monoclinic hafnium dioxide (space group P2_1/c, monoclinic), vacancy on the Hf sublattice paired with W replacing Hf, charge -2, atom: W with 7 O at 1.77 to 2.29 Å, part of the defect
functional: r2SCAN ΔSCF
remark: such values missed their lab check, which had only other elements
core-level W 4f binding-energy shift (relative to W on Hf's site at charge +2): -1.10 eV
initial-state part of the W 4f shift (relative to W on Hf's site at charge +2): -1.23 eV
final-state (screening) part of the W 4f shift (relative to W on Hf's site at charge +2): 0.13 eV

2H-WSe2 (space group P63/mmc), P on Se's site next to a vacancy of Se, 2H polytype, at the measured lattice, charge -1, atom: W with 1 P at 2.42 Å and 4 Se at 2.51 to 2.53 Å, 2.4 Å from the defect
functional: HSE06 ΔSCF on r2SCAN geometries
remark: such values missed their lab check, which had only other elements
core-level W 4f binding-energy shift (relative to the perfect crystal): -0.56 eV

tungstenite (tungsten(IV) sulfide) (space group P6_3/mmc, hexagonal), N replacing S paired with N replacing S, 2H polytype, at the measured lattice, charge 0, atom: W with 2 N at 2.01 Å and 4 S at 2.42 to 2.45 Å, 2.0 Å from the defect
functional: PBEsol ΔSCF on r2SCAN geometries
remark: such values missed their lab check, which had only other elements
core-level W 4f binding-energy shift (relative to the perfect crystal): 0.08 eV

wurtzite gallium mononitride, W at an interstitial site, charge +4, atom: W with 5 N at 1.78 to 2.24 Å and 5 Ga at 2.42 to 2.65 Å, part of the defect
functional: PBEsol ΔSCF on r2SCAN geometries
remark: such values missed their lab check, which had only other elements; the reference defect: metastable, as the same atoms form a lower defect
core-level W 4f binding-energy shift (relative to interstitial W at charge 0): 4.12 eV

orthorhombic Hf0.5Zr0.5O2 between W(001) electrodes with 6.0 more O per nm², W atom (bonded to 1 H at 2.02 Å, 1 O at 2.05 Å and 8 W at 2.62 to 3.43 Å; bonded to the added H; in the electrode's outer plane that the polarization points towards) at H on O's site (1.1 Å outside the electrode's outer plane that the polarization points towards) in a stack
functional: LAK ΔSCF on r2SCAN geometries
remark: atoms' shifts narrowly missed their lab check; one small model of the interface; the stack has a lower, rebuilt form; includes a wider rearrangement of the stack
core-level W 4f binding-energy shift (relative to the same atom without the defect): -0.38 eV

amorphous Al2O3 sandwiched between W(110) electrodes with 6.2 additional O atoms/nm², W atom (bonded to 1 O at 2.06 Å and 10 W at 2.69 to 3.25 Å; bonded to the added O; 4.4 Å into the electrode from the electrode's outer plane) at interstitial O (3.3 Å into the electrode from the electrode's outer plane) in a stack
functional: PBEsol ΔSCF on r2SCAN geometries
remark: atoms' shifts narrowly missed their lab check; one small model of the interface; the stack has a lower, rebuilt form
core-level W 4f binding-energy shift (relative to the same atom without the defect): 0.19 eV
initial-state part of the W 4f shift (relative to the same atom without the defect): 0.26 eV
final-state (screening) part of the W 4f shift (relative to the same atom without the defect): -0.07 eV